Calculated properties

* pyrite-type TiO2, 3 GPa: GGA-PBEsol computed min. direct gap 1.764 eV; vs experimental value: TiO2 (anatase, I41/amd) at ambient pressure: smallest direct gap 3.5 eV
* VBiCoO5 (P-1, triclinic): PBE+U length of lattice vector a 5.331 Å, lattice constant b 6.979 Å, c 7.068 Å
* ordered Mg0.5Zn0.5Se (Pmn21, orthorhombic): r²SCAN conduction-band effective mass 0.18 m_e
* Zn3HgS3Se (P3m1, trigonal): Stillinger-Weber (force field) lowest zone-center optical phonon frequency (negative if imaginary) 45.31 cm⁻¹
* TiPbO3 (Amm2, orthorhombic), +1.5% isotropic strain within the (001) plane: HSEsol computed band gap Eg 3.4 eV
* ε-InSe (P-6m2), +2% biaxial strain in the (0001) plane, other dimensions held: PET-OMAD-S+D3(BJ) (machine-learned potential) strain energy 6.426 meV per atom, average in-plane stress (σxx + σyy)/2 (tensile > 0) 1.749 GPa
* PdPtSi2 (Pmn21, orthorhombic): LDA longest Pd–neighbour distance in the first coordination sphere 2.881 Å
* MgO (P4/nmm): HSE06 computed band gap Eg 3.2 eV; vs experimental value: MgO (phase not stated): band gap 7.8 eV (bulk value, approximate)
* GeSSe, 2D slab, ΔL/L0 = +2.4% along the in-plane direction orthogonal to a shortest lattice vector, other dimensions clamped: GGA-PBE (remark: without LO-TO splitting) ω_max(Γ) 349 cm⁻¹
* BaAuFeAs2 (F222): RPBE (remark: doubtful: it includes the strain energy of another functional's geometry) E_form -0.5 eV atom⁻¹
* GaAlCu2O4 (P-3m1, trigonal), -2% isotropic strain within the (0001) plane: GGA-PBE average volume per atom 10 Å^3/atom
* ordered HgSe0.2Te0.8 (Imm2, orthorhombic): r²SCAN average volume per atom 34 Å^3/atom
* Nb2YLaO8 (C2, monoclinic), uniaxial [010] strain of -1.5%: r²SCAN+rVV10 strain energy 1.581 meV per atom, uniaxial stress (tension positive) -2.613 GPa
* Ti3Zr2HfN6 (Cm, monoclinic), +3% isotropic strain within the (001) plane: r²SCAN density of states within about 0.4 eV of the Fermi energy 0.401 states/eV per atom, strain energy 32.18 meV per atom, average in-plane stress (σxx + σyy)/2 (tensile > 0) 15.26 GPa
* Al2Cu2Pd2Au3 (P3m1, trigonal), uniaxial [0001] strain of +0.75%: GGA-PBE density of states within about 0.2 eV of the Fermi energy 0.343 states/eV per atom
* rutile WO2 (P42/mnm, tetragonal), -1.2% isotropic strain within the (001) plane: GGA-PBEsol length of lattice vector a 4.907 Å, c 2.698 Å, density 11.03 g/cm^3, avg. NN distance rNN 1.951 Å, smallest first-neighbour distance of oxygen 1.951 Å, longest O–neighbour distance in the first coordination sphere 2.032 Å; vs experimental value: unstrained WO2 (P21/c): density 10.8 g/cm³